Calculated properties

According to r²SCAN, an O atom (bonded to 1 In, 1 Ga and 1 Zn; 2.75 Å from the defect) at an O vacancy holding two H (charge 0; as two H on metals; the missing O was bonded to 1 Ga and 2 Zn; nearest metals Zn at 1.7 Å, Ga at 2.2 Å, Zn at 2.6 Å, Zn at 3.3 Å and Ga at 3.7 Å) in amorphous InGaZnO4 of low density (5.53 g/cm³) (remark: not checked against measurements; a learned potential made the glass; includes a lasting rearrangement of the glass; with the core hole its sign may differ) has an initial-state oxygen 1s core-electron binding energy minus its mean value in the film without defects of -0.76 eV and an O 1s binding energy shift in the initial-state approximation, relative to the same atom without the defect of -0.28 eV.